Computed values

* As dangling bond (backed by one Al, one Ga and one In) with added Cl near the interface of Al2O3 on As-terminated In0.5Ga0.5As(001), 0.8 Å into the In0.5Ga0.5As from interface 2, the lower As-terminated (001) face of In0.5Ga0.5As against Al2O3: HSE06 (remark: one site in one model; a lower structure may be missing; the passivant doesn't stay bonded at the defect; includes a wider rearrangement of the stack; the defect moves or rebonds away from this site; this method missed its lab check) defect transition level (-1/-2) above E_V of In0.5Ga0.5As 0.10 eV